First-principles data

r2SCAN+rVV10 run on alpha-cristobalite SiO2 (101) surface, single silanol coverage 4.9 /nm², reaction O-AlMeCl* + O3 → O-AlCl(OOOMe)* (oxidant's insertion; following O-H* + AlMe2Cl → O-AlMeCl* + CH4; the grafted Al is bonded to one O and one OH of the surface), 1.63 nm² supercell finished: Al-O bond length of the newly formed bond in the product = 1.78 Å, C-O bond length of the newly formed bond in the product = 1.43 Å